First-principles data

formula & symmetry & system & theory & density of states within about 0.4 eV of the Fermi level [states/eV per atom] \\
\hline
W$_3$TaSe$_8$ & No. 44 & W$_{\mathrm{Se}}^{×}$ (site 1 of 4), supercell of 24 atoms & rVV10 & 0.131 \\
Ag$_3$Au$_2$Y$_3$ & No. 157 & H$_{\mathrm{i}}^{×}$, supercell of 24 atoms & PBEsol & 0.594 \\